DFT results

Formula  Symmetry  Functional  Theoretical density [g/cm³]  Energy above the convex hull of competing phases [meV per atom]  Cohesive energy (E_coh) [eV per atom]
Mg2WSe4  No. 12  r2SCAN+rVV10  5.93  294  4.07